Computed values

| compound | case | method | remark | result |
|---|---|---|---|---|
| H3O⁺-mediated Si–O bond hydrolysis in Si(OSiH3)2F–OSiH3 (SiO2 cluster model) in aqueous solution | 3 additional explicit H₂O, etchant at 1 mol L⁻¹, alternative pathway (associative) rather than the lowest found | r2SCAN-D4/SMD//B3LYP-D4 | this method missed its lab check; probably too high, as the hydronium must stay beside the bond | Gibbs free energy of activation ΔG‡ at 25 °C for the greatest climb from the reactants or any previously reached minimum 85.2 kJ mol⁻¹ |
| diamond (111) (H-terminated apart from the reacting site) | reaction NH3(g) → NH2* + H* (dissociative adsorption) at two neighbouring top atoms (bare C and bare C), cell cross-section 0.88 nm² parallel to the surface | transition-state theory on ωB97M-V//r2SCAN+rVV10 | r2SCAN+rVV10 missed its lab check on barriers; a spin crossing wasn't calculated; a structure isn't fully relaxed; its electronic state is in doubt | log10 r (r in s⁻¹ per free site), from the gas phase at 1 Torr and 700 °C 1.4; log10 r (r in s⁻¹ per free site), from the gas phase at 1 Torr and 900 °C 1.9; log10 r (r in s⁻¹ per free site), from the gas phase at 1 Torr and 1100 °C 2.2 |
| H-terminated Ge(110) (one H per surface Ge atom) | etch step (*Ge)(*GeH)2GeH + H(g) → Ge-H-Ge, with the radical bridging the two atoms whose bond has parted (H• breaking the Ge-Ge chain bond), computational cell spanning 1.36 nm² in the surface plane | r2SCAN+rVV10 | its k-points omit Γ, so the gap may be too wide | vacuum-aligned HOMO level of the starting slab -4.97 eV; lowest unoccupied level of the slab relative to the vacuum level before reaction -2.84 eV; vacuum-referenced energy of the slab's highest occupied state after reaction and desorption of any volatile product -4.22 eV; bottom of the slab's unoccupied states relative to vacuum at the end of the step, with any evolved gas removed -3.50 eV |
| Te-substituted AlSb (F-43m, 1.56% Te occupancy on the Sb site, 2.7×10²⁰ cm⁻³) | periodically arranged neutral impurities, cell dimensions from r2SCAN+rVV10 for the undoped crystal, no spin-orbit interaction | r2SCAN | not checked against measurements | ε_F − ε_c for the undoped host with a jellium background at matched electron concentration 0.114 eV |
| rutile GeO2 | vacant O site adjacent to a vacant O site (Va(O)–Va(O)), charge +1, spin 1/2, about C2h symmetry, nucleus: O with 3 Ge at 1.85 to 1.95 Å, 3.42 Å from the atom with the most spin, mean of 4 alike | r2SCAN on HSE06 geometries | - | ¹⁷O C_Q 7.26 MHz; spin density integrated over the atom's Voronoi cell 0.003 electrons |
| product complex of the gas-phase reaction MoH2Cp2 + SiH(NH2)3 → MoH3Cp + Si(NH2)3(cyclo[CHCHCHCHCH]) | singlet; second reactant: a molecular model of a hydride on nitride; surface modeled: silicon nitride | PW6B95-D3(BJ)//ωB97X-D3(BJ) | not checked against measurements | H(298 K) − ΣH(free reactants, 298 K) 70.2 kJ mol⁻¹ |
| a-Ta2O5 surface, OH coverage 4.7 nm⁻² | reaction O-H* + O-Zr(NEtMe)3* → (O)2Zr(NEtMe)2* + HNEtMe (later ligand exchange; following O-H* + Zr(NEtMe)4 → O-Zr(NEtMe)3* + HNEtMe; the grafted Zr is bonded to one O and one OH of the surface), cell cross-section 1.27 nm² parallel to the surface | r2SCAN+rVV10 | not checked against measurements; may be largely strain; one patch of a glass that a learned potential made | reaction energy to the separated products -0.02 eV; reaction energy ΔE before by-product desorption, products adsorbed -1.16 eV; energy cost of desorbing the gaseous product from the surface 1.14 eV |
| MoO2Br2* → MoOBr2* + O* on the Si-terminated tetragonal MoSi2(112) surface with 4.0 N(CH3)2/nm² preadsorbed | 1.24 nm² of surface per periodic cell | harmonic transition-state theory on r2SCAN+rVV10//rev-vdW-DF2 | the same calculation in rev-vdW-DF2 missed its lab check on clean surfaces' barriers; the surface itself rearranges; any barrier to entering the layer is left out; may be too fast, as any rise to the separated fragments isn't counted | log10 of the reactive sticking probability at 300 °C, assuming no blocking by the layer 0.0 |